AlP (space group F-43m, cubic), zinc interstitial at the Al-core 30-degree Shockley partial, Burgers vector 1/6⟨112⟩, line along ⟨110⟩, glide plane (111), core structure: glide set, with its core atoms paired along the line, one defect per 15.5 Å of line; r2SCAN; distance between Zn and its closest neighboring atom at the core, charge +2 2.56 angstrom; Löwdin charge on Zn at the dislocation core in charge state +2 1.27 e; distance from the dislocation core center to the most stable site, q = +2 0.7 angstrom; Voronoi excess volume, before segregation, of its most favourable core site at charge +2 3.3 %
GaSb (space group F-43m, cubic), Zn_Ga at the Sb core of the 30° Shockley partial dislocation, Burgers vector 1/6⟨112⟩, line along ⟨110⟩, glide plane (111), core structure: glide set, with its core atoms paired along the line, one defect per 17.3 Å of line; r2SCAN; d_min(Zn–X) in bulk, X = any neighboring atom, charge state -1 2.62 angstrom; Löwdin charge of Zn in the bulk, charge state -1 1.17 e
GaAs (space group F-43m, cubic), Zn_i at the Ga core of the vacancy-type Frank partial, partial with b = 1/3⟨111⟩ bounding a (111) stacking fault, ξ ∥ ⟨110⟩, lowest-energy core of those found, 1 defect per 16.0 Å of line length; r2SCAN; distance between Zn and its closest neighboring atom at the core, charge 0 2.49 angstrom; Löwdin charge on Zn at the dislocation core in charge state 0 1.24 e; distance from the dislocation core center to the most stable site, q = 0 4.0 angstrom; Voronoi excess volume, before segregation, of its most favourable core site at charge 0 7.0 %